Relaxed structures from a DFT study of the reaction B2H6(g) → BH3* + BH3(g) (dissociative adsorption) at two neighbouring rebonded atoms at a step's foot (bare Ge and bare Ge) on otherwise H-covered Si(001)-2×1 with rebonded SB steps

They can include metastable forms and reference structures, such as a clean host or a free molecule. Learned potentials proposed many of the starting structures, and made any amorphous part.

A slab (B2Ge2H96Si202), relaxed in r2SCAN+rVV10 with the first 128 atoms held:
302
Lattice="15.3748 0 0 0 30.7495 0 0 0 25" pbc="T T F"
H 1.922 0.789 6
H 5.766 0.789 6
H 9.609 0.789 6
H 13.453 0.789 6
H 1.922 3.055 6
H 5.766 3.055 6
H 9.609 3.055 6
H 13.453 3.055 6
H 1.922 4.633 6
H 5.766 4.633 6
H 9.609 4.633 6
H 13.453 4.633 6
H 1.922 6.899 6
H 5.766 6.899 6
H 9.609 6.899 6
H 13.453 6.899 6
H 1.922 8.476 6
H 5.766 8.476 6
H 9.609 8.476 6
H 13.453 8.476 6
H 1.922 10.742 6
H 5.766 10.742 6
H 9.609 10.742 6
H 13.453 10.742 6
H 1.922 12.32 6
H 5.766 12.32 6
H 9.609 12.32 6
H 13.453 12.32 6
H 1.922 14.586 6
H 5.766 14.586 6
H 9.609 14.586 6
H 13.453 14.586 6
H 1.922 16.164 6
H 5.766 16.164 6
H 9.609 16.164 6
H 13.453 16.164 6
H 1.922 18.43 6
H 5.766 18.43 6
H 9.609 18.43 6
H 13.453 18.43 6
H 1.922 20.007 6
H 5.766 20.007 6
H 9.609 20.007 6
H 13.453 20.007 6
H 1.922 22.273 6
H 5.766 22.273 6
H 9.609 22.273 6
H 13.453 22.273 6
H 1.922 23.851 6
H 5.766 23.851 6
H 9.609 23.851 6
H 13.453 23.851 6
H 1.922 26.117 6
H 5.766 26.117 6
H 9.609 26.117 6
H 13.453 26.117 6
H 1.922 27.695 6
H 5.766 27.695 6
H 9.609 27.695 6
H 13.453 27.695 6
H 1.922 29.961 6
H 5.766 29.961 6
H 9.609 29.961 6
H 13.453 29.961 6
Si 1.922 1.922 6.968
Si 5.766 1.922 6.968
Si 9.609 1.922 6.968
Si 13.453 1.922 6.968
Si 1.922 5.766 6.968
Si 5.766 5.766 6.968
Si 9.609 5.766 6.968
Si 13.453 5.766 6.968
Si 1.922 9.609 6.968
Si 5.766 9.609 6.968
Si 9.609 9.609 6.968
Si 13.453 9.609 6.968
Si 1.922 13.453 6.968
Si 5.766 13.453 6.968
Si 9.609 13.453 6.968
Si 13.453 13.453 6.968
Si 1.922 17.297 6.968
Si 5.766 17.297 6.968
Si 9.609 17.297 6.968
Si 13.453 17.297 6.968
Si 1.922 21.14 6.968
Si 5.766 21.14 6.968
Si 9.609 21.14 6.968
Si 13.453 21.14 6.968
Si 1.922 24.984 6.968
Si 5.766 24.984 6.968
Si 9.609 24.984 6.968
Si 13.453 24.984 6.968
Si 1.922 28.828 6.968
Si 5.766 28.828 6.968
Si 9.609 28.828 6.968
Si 13.453 28.828 6.968
Si 0 1.922 8.327
Si 3.844 1.922 8.327
Si 7.687 1.922 8.327
Si 11.531 1.922 8.327
Si 0 5.766 8.327
Si 3.844 5.766 8.327
Si 7.687 5.766 8.327
Si 11.531 5.766 8.327
Si 0 9.609 8.327
Si 3.844 9.609 8.327
Si 7.687 9.609 8.327
Si 11.531 9.609 8.327
Si 0 13.453 8.327
Si 3.844 13.453 8.327
Si 7.687 13.453 8.327
Si 11.531 13.453 8.327
Si 0 17.297 8.327
Si 3.844 17.297 8.327
Si 7.687 17.297 8.327
Si 11.531 17.297 8.327
Si 0 21.14 8.327
Si 3.844 21.14 8.327
Si 7.687 21.14 8.327
Si 11.531 21.14 8.327
Si 0 24.984 8.327
Si 3.844 24.984 8.327
Si 7.687 24.984 8.327
Si 11.531 24.984 8.327
Si 0 28.828 8.327
Si 3.844 28.828 8.327
Si 7.687 28.828 8.327
Si 11.531 28.828 8.327
Si 0.001 3.843 9.629
Si 3.843 3.843 9.63
Si 7.688 3.843 9.63
Si 11.531 3.843 9.63
Si 3.866 11.528 9.615
Si 7.673 11.525 9.625
Si 11.543 11.525 9.626
Si 15.353 11.528 9.615
Si 3.863 26.911 9.615
Si 7.668 26.911 9.615
Si 11.551 26.911 9.615
Si 15.355 26.911 9.615
Si 3.868 15.381 9.668
Si 7.662 15.381 9.67
Si 11.557 15.381 9.67
Si 15.351 15.381 9.668
Si 3.876 19.219 9.71
Si 7.654 19.219 9.71
Si 11.565 19.219 9.71
Si 15.342 19.219 9.71
Si 3.868 23.057 9.668
Si 7.662 23.057 9.668
Si 11.556 23.057 9.668
Si 15.35 23.057 9.668
Si 0.002 7.714 9.789
Si 3.842 7.714 9.788
Si 7.683 7.715 9.791
Si 11.536 7.715 9.791
Si 3.846 30.719 9.794
Si 7.685 30.719 9.794
Si 11.533 30.719 9.794
Si 15.373 30.719 9.794
Si 1.922 3.843 10.945
Si 5.766 3.841 10.944
Si 9.609 3.84 10.945
Si 13.454 3.84 10.943
Si 1.922 11.498 10.864
Si 9.607 11.498 10.904
Si 1.922 26.94 10.869
Si 9.609 26.942 10.868
Si 5.771 11.58 10.963
Si 13.447 11.58 10.962
Si 1.922 15.381 10.953
Si 9.609 15.389 10.954
Si 1.922 19.219 11.006
Si 9.609 19.225 11.003
Si 1.922 23.056 10.953
Si 9.609 23.06 10.951
Si 5.765 26.858 10.957
Si 13.453 26.858 10.957
Si 5.764 15.43 11.073
Si 13.455 15.431 11.073
Si 5.765 23.011 11.072
Si 13.453 23.011 11.072
Si 9.61 7.74 11.226
Si 1.922 7.754 11.232
Si 5.758 7.768 11.235
Si 13.46 7.766 11.235
Si 5.765 19.221 11.173
Si 13.454 19.221 11.173
Si 1.922 30.679 11.234
Si 5.765 30.659 11.244
Si 9.609 30.679 11.233
Si 13.454 30.658 11.244
Si 1.922 13.392 12.159
Si 9.608 13.41 12.179
Si 1.922 25.043 12.161
Si 9.609 25.046 12.16
Si 5.761 13.475 12.342
Si 13.458 13.475 12.342
Si 1.922 17.269 12.304
Si 9.609 17.279 12.303
Si 1.922 21.168 12.304
Si 9.609 21.174 12.302
Si 5.765 24.968 12.338
Si 13.453 24.968 12.338
Si 1.922 2.009 12.429
Si 5.766 2.002 12.427
Si 9.609 2.007 12.429
Si 13.454 2 12.425
Si 1.922 5.676 12.43
Si 5.765 5.68 12.425
Si 9.611 5.671 12.432
Si 13.454 5.679 12.425
Si 1.923 9.846 12.517
Si 9.606 9.803 12.523
Si 5.732 9.856 12.542
Si 13.489 9.855 12.54
Si 1.922 28.588 12.525
Si 9.609 28.59 12.524
Si 5.764 17.277 12.555
Si 13.454 17.277 12.555
Si 5.765 21.168 12.555
Si 13.454 21.168 12.555
Si 5.765 28.558 12.559
Si 13.454 28.558 12.558
Si -0.001 2.636 13.642
Si 3.845 2.636 13.642
Si 7.686 2.637 13.642
Si 11.534 2.633 13.639
Si 3.845 5.047 13.642
Si 7.685 5.049 13.643
Si 11.536 5.043 13.643
Si 15.373 5.047 13.643
Si 0.066 13.13 13.568
Si 3.778 13.129 13.568
Si 7.746 13.195 13.578
Si 11.472 13.197 13.575
Si 0.063 25.304 13.567
Si 3.781 25.304 13.567
Si 7.75 25.308 13.566
Si 11.469 25.308 13.566
Si 0.035 10.628 13.728
Si 3.81 10.628 13.729
Si 0.024 27.802 13.736
Si 3.82 27.802 13.736
Si 7.711 27.805 13.735
Si 11.507 27.805 13.735
Ge 7.696 10.616 13.771
Ge 11.522 10.623 13.756
Si 0.116 17.181 13.804
Si 3.728 17.181 13.804
Si 7.802 17.206 13.803
Si 11.416 17.207 13.803
Si 0.116 21.257 13.804
Si 3.728 21.257 13.804
Si 7.803 21.269 13.802
Si 11.416 21.269 13.802
Si 0.712 15.066 14.901
Si 3.132 15.066 14.9
Si 8.398 15.111 14.914
Si 10.819 15.112 14.914
Si 0.712 23.37 14.901
Si 3.132 23.37 14.901
Si 8.399 23.379 14.9
Si 10.819 23.379 14.9
H -0.001 2.109 15.039
H 3.845 2.11 15.039
H 7.686 2.111 15.04
H 11.534 2.105 15.037
H 3.846 5.573 15.039
H 7.684 5.575 15.041
H 11.541 5.561 15.042
H 15.367 5.576 15.04
Si 0.715 19.219 14.981
Si 3.129 19.219 14.981
Si 8.402 19.239 14.981
Si 10.816 19.239 14.981
H 9.96 7.894 15.076
H 0.047 10.133 15.136
H 3.796 10.134 15.138
H 0.039 28.294 15.146
H 3.804 28.294 15.146
H 7.727 28.296 15.145
H 11.492 28.296 15.145
B 10.111 8.578 16.041
H 9.635 9.669 16.109
H 0.227 15.066 16.314
H 3.616 15.067 16.314
H 7.907 15.111 16.325
H 11.312 15.111 16.324
H 0.227 23.37 16.314
H 3.617 23.37 16.314
H 7.913 23.375 16.313
H 11.305 23.375 16.313
H 11.387 8.619 16.352
H 0.221 19.219 16.391
H 3.623 19.219 16.391
H 7.906 19.234 16.39
H 11.312 19.234 16.39
H 9.729 7.885 17.099
H 11.459 6.852 17.359
B 10.999 7.946 17.415
H 11.13 8.638 18.373

A slab (BGe2H93Si202), relaxed in r2SCAN+rVV10 with the first 128 atoms held:
298
Lattice="15.3748 0 0 0 30.7495 0 0 0 25" pbc="T T F"
H 1.922 0.789 6
H 5.766 0.789 6
H 9.609 0.789 6
H 13.453 0.789 6
H 1.922 3.055 6
H 5.766 3.055 6
H 9.609 3.055 6
H 13.453 3.055 6
H 1.922 4.633 6
H 5.766 4.633 6
H 9.609 4.633 6
H 13.453 4.633 6
H 1.922 6.899 6
H 5.766 6.899 6
H 9.609 6.899 6
H 13.453 6.899 6
H 1.922 8.476 6
H 5.766 8.476 6
H 9.609 8.476 6
H 13.453 8.476 6
H 1.922 10.742 6
H 5.766 10.742 6
H 9.609 10.742 6
H 13.453 10.742 6
H 1.922 12.32 6
H 5.766 12.32 6
H 9.609 12.32 6
H 13.453 12.32 6
H 1.922 14.586 6
H 5.766 14.586 6
H 9.609 14.586 6
H 13.453 14.586 6
H 1.922 16.164 6
H 5.766 16.164 6
H 9.609 16.164 6
H 13.453 16.164 6
H 1.922 18.43 6
H 5.766 18.43 6
H 9.609 18.43 6
H 13.453 18.43 6
H 1.922 20.007 6
H 5.766 20.007 6
H 9.609 20.007 6
H 13.453 20.007 6
H 1.922 22.273 6
H 5.766 22.273 6
H 9.609 22.273 6
H 13.453 22.273 6
H 1.922 23.851 6
H 5.766 23.851 6
H 9.609 23.851 6
H 13.453 23.851 6
H 1.922 26.117 6
H 5.766 26.117 6
H 9.609 26.117 6
H 13.453 26.117 6
H 1.922 27.695 6
H 5.766 27.695 6
H 9.609 27.695 6
H 13.453 27.695 6
H 1.922 29.961 6
H 5.766 29.961 6
H 9.609 29.961 6
H 13.453 29.961 6
Si 1.922 1.922 6.968
Si 5.766 1.922 6.968
Si 9.609 1.922 6.968
Si 13.453 1.922 6.968
Si 1.922 5.766 6.968
Si 5.766 5.766 6.968
Si 9.609 5.766 6.968
Si 13.453 5.766 6.968
Si 1.922 9.609 6.968
Si 5.766 9.609 6.968
Si 9.609 9.609 6.968
Si 13.453 9.609 6.968
Si 1.922 13.453 6.968
Si 5.766 13.453 6.968
Si 9.609 13.453 6.968
Si 13.453 13.453 6.968
Si 1.922 17.297 6.968
Si 5.766 17.297 6.968
Si 9.609 17.297 6.968
Si 13.453 17.297 6.968
Si 1.922 21.14 6.968
Si 5.766 21.14 6.968
Si 9.609 21.14 6.968
Si 13.453 21.14 6.968
Si 1.922 24.984 6.968
Si 5.766 24.984 6.968
Si 9.609 24.984 6.968
Si 13.453 24.984 6.968
Si 1.922 28.828 6.968
Si 5.766 28.828 6.968
Si 9.609 28.828 6.968
Si 13.453 28.828 6.968
Si 0 1.922 8.327
Si 3.844 1.922 8.327
Si 7.687 1.922 8.327
Si 11.531 1.922 8.327
Si 0 5.766 8.327
Si 3.844 5.766 8.327
Si 7.687 5.766 8.327
Si 11.531 5.766 8.327
Si 0 9.609 8.327
Si 3.844 9.609 8.327
Si 7.687 9.609 8.327
Si 11.531 9.609 8.327
Si 0 13.453 8.327
Si 3.844 13.453 8.327
Si 7.687 13.453 8.327
Si 11.531 13.453 8.327
Si 0 17.297 8.327
Si 3.844 17.297 8.327
Si 7.687 17.297 8.327
Si 11.531 17.297 8.327
Si 0 21.14 8.327
Si 3.844 21.14 8.327
Si 7.687 21.14 8.327
Si 11.531 21.14 8.327
Si 0 24.984 8.327
Si 3.844 24.984 8.327
Si 7.687 24.984 8.327
Si 11.531 24.984 8.327
Si 0 28.828 8.327
Si 3.844 28.828 8.327
Si 7.687 28.828 8.327
Si 11.531 28.828 8.327
Si 0.002 3.843 9.63
Si 3.844 3.843 9.63
Si 7.688 3.844 9.63
Si 11.53 3.844 9.631
Si 3.883 11.52 9.638
Si 7.63 11.535 9.595
Si 11.574 11.533 9.599
Si 15.342 11.518 9.64
Si 3.863 26.911 9.615
Si 7.668 26.911 9.615
Si 11.551 26.911 9.616
Si 15.355 26.911 9.615
Si 3.87 15.379 9.671
Si 7.657 15.383 9.667
Si 11.557 15.382 9.668
Si 15.351 15.379 9.672
Si 3.875 19.219 9.71
Si 7.653 19.219 9.71
Si 11.563 19.219 9.711
Si 15.342 19.219 9.711
Si 3.868 23.057 9.668
Si 7.662 23.057 9.668
Si 11.556 23.057 9.668
Si 15.35 23.057 9.669
Si 0.004 7.719 9.798
Si 3.857 7.723 9.805
Si 7.669 7.708 9.78
Si 11.546 7.711 9.781
Si 3.846 30.719 9.794
Si 7.685 30.719 9.794
Si 11.533 30.719 9.794
Si 15.373 30.719 9.795
Si 9.601 11.574 10.762
Si 1.923 3.842 10.945
Si 5.766 3.842 10.944
Si 9.609 3.846 10.946
Si 13.454 3.837 10.942
Si 1.926 11.493 10.873
Si 9.607 15.408 10.941
Si 1.922 26.939 10.869
Si 9.609 26.943 10.868
Si 5.786 11.546 11.021
Si 13.428 11.55 11.017
Si 1.923 15.376 10.958
Si 1.921 19.217 11.007
Si 9.608 19.23 11.004
Si 1.922 23.056 10.953
Si 9.609 23.062 10.951
Si 5.765 26.858 10.957
Si 13.453 26.857 10.957
Si 5.766 15.417 11.08
Si 13.451 15.42 11.079
Si 5.765 23.01 11.072
Si 13.453 23.009 11.072
Si 9.607 7.726 11.168
Si 1.928 7.756 11.239
Si 5.764 19.219 11.172
Si 13.453 19.217 11.174
Si 1.922 30.678 11.234
Si 5.766 30.659 11.245
Si 9.609 30.681 11.234
Si 13.453 30.658 11.245
Si 5.777 7.787 11.277
Si 13.456 7.76 11.255
Si 9.586 13.423 12.134
Si 1.926 13.388 12.17
Si 1.922 25.043 12.161
Si 9.609 25.048 12.16
Si 9.516 9.859 12.271
Si 1.921 17.267 12.305
Si 9.604 17.286 12.303
Si 1.921 21.167 12.304
Si 9.608 21.177 12.303
Si 5.765 24.967 12.338
Si 13.453 24.967 12.338
Si 1.924 2.008 12.428
Si 5.767 2.003 12.427
Si 9.609 2.01 12.428
Si 13.453 2.001 12.428
Si 1.925 5.675 12.431
Si 5.768 5.68 12.427
Si 9.608 5.683 12.428
Si 13.456 5.67 12.428
Si 5.778 13.464 12.361
Si 13.451 13.466 12.364
Si 1.941 9.846 12.53
Si 1.922 28.587 12.525
Si 9.609 28.591 12.525
Si 13.47 9.824 12.647
Si 5.763 17.273 12.552
Si 13.453 17.271 12.558
Si 5.764 21.166 12.554
Si 13.452 21.165 12.556
Si 5.765 28.558 12.558
Si 13.453 28.557 12.559
Si 5.833 9.863 12.674
Si 0 2.633 13.642
Si 3.847 2.636 13.642
Si 7.688 2.64 13.642
Si 11.532 2.64 13.642
Si 0.002 5.044 13.645
Si 3.848 5.046 13.644
Si 7.687 5.051 13.645
Si 11.531 5.052 13.642
Ge 11.326 10.669 13.618
Si 0.068 13.132 13.583
Si 3.786 13.128 13.58
Si 7.769 13.141 13.582
Si 11.433 13.215 13.558
Si 0.062 25.303 13.567
Si 3.781 25.304 13.567
Si 7.749 25.308 13.566
Si 11.468 25.307 13.566
Si 0.024 27.802 13.736
Si 3.82 27.802 13.736
Si 7.711 27.805 13.736
Si 11.507 27.805 13.736
Si 0.056 10.632 13.767
Si 3.833 10.626 13.767
Si 0.116 17.181 13.806
Si 3.728 17.181 13.805
Si 7.797 17.197 13.802
Si 11.412 17.203 13.801
Si 0.115 21.257 13.803
Si 3.727 21.257 13.803
Si 7.801 21.265 13.802
Si 11.414 21.266 13.803
Ge 7.893 10.6 13.897
Si 0.716 15.071 14.91
Si 3.137 15.068 14.906
Si 8.382 15.089 14.898
Si 10.793 15.113 14.917
Si 0.711 23.37 14.9
Si 3.132 23.37 14.9
Si 8.397 23.377 14.901
Si 10.819 23.377 14.901
H 0.001 2.106 15.039
H 3.845 2.108 15.039
H 7.689 2.111 15.039
H 11.531 2.115 15.04
H -0.001 5.572 15.041
H 3.846 5.572 15.041
H 7.689 5.576 15.042
H 11.532 5.58 15.038
Si 0.714 19.22 14.981
Si 3.129 19.219 14.98
Si 8.397 19.231 14.98
Si 10.812 19.235 14.982
H 10.468 10.252 15.061
H 0.04 28.293 15.146
H 3.804 28.293 15.146
H 7.726 28.296 15.145
H 11.492 28.296 15.145
H 0.099 10.149 15.178
H 3.753 10.155 15.181
H 9.226 8.695 15.461
B 9.135 9.892 15.48
H 0.228 15.072 16.322
H 3.621 15.075 16.319
H 7.89 15.09 16.309
H 11.307 15.087 16.319
H 0.226 23.369 16.313
H 3.617 23.369 16.313
H 7.912 23.376 16.313
H 11.304 23.375 16.314
H 0.22 19.219 16.391
H 3.623 19.219 16.39
H 7.903 19.23 16.389
H 11.308 19.23 16.391
H 9.114 10.475 16.525

A slab (BGe2H93Si202), relaxed in r2SCAN+rVV10 with the first 128 atoms held:
298
Lattice="15.3748 0 0 0 30.7495 0 0 0 25" pbc="T T F"
H 1.922 0.789 6
H 5.766 0.789 6
H 9.609 0.789 6
H 13.453 0.789 6
H 1.922 3.055 6
H 5.766 3.055 6
H 9.609 3.055 6
H 13.453 3.055 6
H 1.922 4.633 6
H 5.766 4.633 6
H 9.609 4.633 6
H 13.453 4.633 6
H 1.922 6.899 6
H 5.766 6.899 6
H 9.609 6.899 6
H 13.453 6.899 6
H 1.922 8.476 6
H 5.766 8.476 6
H 9.609 8.476 6
H 13.453 8.476 6
H 1.922 10.742 6
H 5.766 10.742 6
H 9.609 10.742 6
H 13.453 10.742 6
H 1.922 12.32 6
H 5.766 12.32 6
H 9.609 12.32 6
H 13.453 12.32 6
H 1.922 14.586 6
H 5.766 14.586 6
H 9.609 14.586 6
H 13.453 14.586 6
H 1.922 16.164 6
H 5.766 16.164 6
H 9.609 16.164 6
H 13.453 16.164 6
H 1.922 18.43 6
H 5.766 18.43 6
H 9.609 18.43 6
H 13.453 18.43 6
H 1.922 20.007 6
H 5.766 20.007 6
H 9.609 20.007 6
H 13.453 20.007 6
H 1.922 22.273 6
H 5.766 22.273 6
H 9.609 22.273 6
H 13.453 22.273 6
H 1.922 23.851 6
H 5.766 23.851 6
H 9.609 23.851 6
H 13.453 23.851 6
H 1.922 26.117 6
H 5.766 26.117 6
H 9.609 26.117 6
H 13.453 26.117 6
H 1.922 27.695 6
H 5.766 27.695 6
H 9.609 27.695 6
H 13.453 27.695 6
H 1.922 29.961 6
H 5.766 29.961 6
H 9.609 29.961 6
H 13.453 29.961 6
Si 1.922 1.922 6.968
Si 5.766 1.922 6.968
Si 9.609 1.922 6.968
Si 13.453 1.922 6.968
Si 1.922 5.766 6.968
Si 5.766 5.766 6.968
Si 9.609 5.766 6.968
Si 13.453 5.766 6.968
Si 1.922 9.609 6.968
Si 5.766 9.609 6.968
Si 9.609 9.609 6.968
Si 13.453 9.609 6.968
Si 1.922 13.453 6.968
Si 5.766 13.453 6.968
Si 9.609 13.453 6.968
Si 13.453 13.453 6.968
Si 1.922 17.297 6.968
Si 5.766 17.297 6.968
Si 9.609 17.297 6.968
Si 13.453 17.297 6.968
Si 1.922 21.14 6.968
Si 5.766 21.14 6.968
Si 9.609 21.14 6.968
Si 13.453 21.14 6.968
Si 1.922 24.984 6.968
Si 5.766 24.984 6.968
Si 9.609 24.984 6.968
Si 13.453 24.984 6.968
Si 1.922 28.828 6.968
Si 5.766 28.828 6.968
Si 9.609 28.828 6.968
Si 13.453 28.828 6.968
Si 0 1.922 8.327
Si 3.844 1.922 8.327
Si 7.687 1.922 8.327
Si 11.531 1.922 8.327
Si 0 5.766 8.327
Si 3.844 5.766 8.327
Si 7.687 5.766 8.327
Si 11.531 5.766 8.327
Si 0 9.609 8.327
Si 3.844 9.609 8.327
Si 7.687 9.609 8.327
Si 11.531 9.609 8.327
Si 0 13.453 8.327
Si 3.844 13.453 8.327
Si 7.687 13.453 8.327
Si 11.531 13.453 8.327
Si 0 17.297 8.327
Si 3.844 17.297 8.327
Si 7.687 17.297 8.327
Si 11.531 17.297 8.327
Si 0 21.14 8.327
Si 3.844 21.14 8.327
Si 7.687 21.14 8.327
Si 11.531 21.14 8.327
Si 0 24.984 8.327
Si 3.844 24.984 8.327
Si 7.687 24.984 8.327
Si 11.531 24.984 8.327
Si 0 28.828 8.327
Si 3.844 28.828 8.327
Si 7.687 28.828 8.327
Si 11.531 28.828 8.327
Si -0.001 3.843 9.63
Si 3.842 3.843 9.63
Si 7.688 3.844 9.631
Si 11.53 3.844 9.63
Si 3.876 11.518 9.64
Si 7.644 11.533 9.599
Si 11.589 11.535 9.595
Si 15.336 11.52 9.638
Si 3.863 26.911 9.616
Si 7.668 26.911 9.616
Si 11.551 26.911 9.615
Si 15.355 26.911 9.615
Si 3.868 15.379 9.672
Si 7.661 15.381 9.668
Si 11.562 15.383 9.667
Si 15.349 15.379 9.671
Si 3.876 19.219 9.711
Si 7.655 19.219 9.711
Si 11.565 19.22 9.71
Si 15.343 19.219 9.71
Si 3.869 23.057 9.669
Si 7.663 23.057 9.668
Si 11.557 23.057 9.668
Si 15.35 23.057 9.668
Si 3.84 7.719 9.798
Si 7.672 7.711 9.781
Si 11.55 7.708 9.78
Si 15.362 7.723 9.805
Si 3.846 30.719 9.795
Si 7.685 30.719 9.794
Si 11.533 30.719 9.794
Si 15.372 30.719 9.794
Si 9.618 11.575 10.761
Si 1.92 3.842 10.945
Si 5.765 3.836 10.942
Si 9.609 3.846 10.946
Si 13.452 3.842 10.944
Si 1.918 11.493 10.874
Si 9.612 15.408 10.941
Si 1.922 26.939 10.869
Si 9.609 26.943 10.869
Si 5.79 11.549 11.017
Si 13.433 11.546 11.021
Si 1.921 15.376 10.958
Si 1.922 19.217 11.007
Si 9.61 19.23 11.004
Si 1.922 23.056 10.953
Si 9.61 23.062 10.951
Si 5.766 26.857 10.957
Si 13.453 26.858 10.957
Si 5.768 15.42 11.079
Si 13.453 15.416 11.08
Si 5.766 23.009 11.072
Si 13.454 23.01 11.072
Si 9.611 7.727 11.168
Si 1.916 7.756 11.239
Si 5.766 19.217 11.173
Si 13.455 19.219 11.172
Si 1.921 30.678 11.234
Si 5.766 30.658 11.245
Si 9.609 30.681 11.234
Si 13.453 30.659 11.245
Si 5.763 7.76 11.255
Si 13.441 7.787 11.277
Si 9.632 13.423 12.135
Si 1.917 13.388 12.17
Si 1.922 25.043 12.161
Si 9.61 25.048 12.161
Si 9.703 9.861 12.269
Si 1.922 17.267 12.305
Si 9.614 17.286 12.303
Si 1.922 21.167 12.304
Si 9.61 21.177 12.303
Si 5.766 24.967 12.338
Si 13.453 24.967 12.338
Si 1.92 2.008 12.428
Si 5.766 2 12.428
Si 9.609 2.011 12.429
Si 13.451 2.003 12.427
Si 1.919 5.675 12.431
Si 5.763 5.67 12.428
Si 9.611 5.683 12.429
Si 13.45 5.68 12.427
Si 5.768 13.465 12.364
Si 13.439 13.464 12.362
Si 1.902 9.847 12.53
Si 1.922 28.587 12.525
Si 9.609 28.591 12.525
Si 5.748 9.824 12.647
Si 5.765 17.271 12.558
Si 13.456 17.273 12.552
Si 5.766 21.165 12.556
Si 13.454 21.166 12.554
Si 5.765 28.557 12.559
Si 13.453 28.558 12.559
Si 13.385 9.863 12.675
Si 3.843 2.633 13.642
Si 7.687 2.64 13.642
Si 11.531 2.64 13.643
Si 15.372 2.636 13.642
Si 3.841 5.044 13.645
Si 15.37 5.046 13.644
Si 7.688 5.052 13.642
Si 11.531 5.051 13.645
Ge 7.894 10.667 13.619
Si 0.057 13.129 13.58
Si 3.776 13.132 13.584
Si 11.449 13.141 13.584
Si 7.787 13.214 13.559
Si 0.063 25.303 13.567
Si 3.782 25.303 13.567
Si 7.75 25.307 13.567
Si 11.469 25.307 13.566
Si 0.024 27.802 13.736
Si 3.82 27.802 13.736
Si 7.711 27.805 13.736
Si 11.508 27.805 13.736
Si 0.011 10.626 13.767
Si 3.788 10.633 13.767
Si 0.115 17.181 13.805
Si 3.728 17.181 13.806
Si 7.807 17.203 13.801
Si 11.421 17.197 13.802
Si 0.116 21.257 13.803
Si 3.729 21.256 13.804
Si 7.804 21.266 13.803
Si 11.417 21.265 13.802
Ge 11.326 10.599 13.898
Si 0.707 15.068 14.906
Si 3.127 15.072 14.91
Si 8.425 15.114 14.918
Si 10.837 15.09 14.899
Si 0.712 23.37 14.9
Si 3.132 23.37 14.9
Si 8.4 23.377 14.901
Si 10.821 23.376 14.901
H -0.001 2.108 15.039
H 3.843 2.106 15.039
H 7.688 2.115 15.04
H 11.53 2.111 15.039
H 3.845 5.571 15.042
H 7.686 5.58 15.038
H 11.529 5.577 15.042
H 15.373 5.572 15.042
Si 0.714 19.219 14.98
Si 3.129 19.22 14.981
Si 8.406 19.234 14.982
Si 10.821 19.231 14.98
H 8.749 10.246 15.062
H 0.04 28.293 15.146
H 3.804 28.293 15.146
H 7.726 28.296 15.145
H 11.492 28.296 15.145
H 3.745 10.149 15.178
H 0.091 10.155 15.181
H 9.991 8.672 15.417
B 10.084 9.868 15.467
H 0.224 15.075 16.319
H 3.615 15.073 16.322
H 7.912 15.088 16.319
H 11.328 15.093 16.309
H 0.227 23.369 16.313
H 3.617 23.369 16.314
H 7.915 23.375 16.314
H 11.306 23.375 16.314
H 0.221 19.219 16.39
H 3.623 19.219 16.391
H 7.91 19.229 16.391
H 11.315 19.23 16.389
H 10.105 10.421 16.528
